{"formula": "Cl₅InNb", "sg": "Imma", "xc": "PBEsol+DMFT", "calculated electronic band gap [eV]": 0.00}
{"formula": "osmium tetrachloride", "sg": "Cmmm", "case": "ε_biax = +1% in the (001) plane", "xc": "HSE06+D3", "distance from Cl to its farthest first-shell neighbor [angstrom]": 2.376, "lattice strain Δd/d_0 of the (001) planes [%]": -0.084}
{"formula": "Cd₅Hg₃S₇Te", "sg": "Cm", "xc": "DFT-HSE06", "calculated minimum direct energy gap [eV]": 1.181}
{"formula": "Pb₂STe", "sg": "I4̄2d", "xc": "DD-RSH-CAM", "calculated minimum direct energy gap [eV]": 1.165}